DFT results

At the r2SCANh level, AgVO<sub>2</sub>(IO<sub>3</sub>)<sub>2</sub> (Pccn) shows a theoretical electronic band gap of 2.46 eV.
According to RPBE, AgIO<sub>3</sub> (Pca2<sub>1</sub>) has a theoretical electronic band gap of 2.61 eV. In experiments on it, the band gap is 3.4 eV (approximate value).